Simulation summary

| Crystal | Theory | Result |
|---|---|---|
| CuRhO$_2$(01$\bar{1}$2)/PdSe$_2$(001) junction | r²SCAN+rVV10 | work of separation (WoS) 1.25 J/m2; minimum interfacial distance 2.36 Å; potential step due to the interface dipole 0.322 eV |
| SrH$_2$(001)/cubic ZnS(111)B junction, lattice match 4 | r²SCAN+rVV10 | work of separation (WoS) 1.72 J/m2; minimum interfacial distance 1.63 Å; potential step due to the interface dipole -1.90 eV |
| In(101)/Sr$_2$Ru$_3$O$_{10}$(100) junction, lattice match 2 | r²SCAN+rVV10 | work of separation (WoS) 1.84 J/m2; minimum interfacial distance 2.06 Å; work function difference (In minus Sr$_2$Ru$_3$O$_{10}$) -0.163 eV |
| Fm-3m Na2O(110) on P63mc ZnO(11-20), fit 3 | r²SCAN+rVV10 | work of separation (WoS) 1.14 J/m2; minimum interfacial distance 1.94 Å; potential step due to the interface dipole -1.51 eV |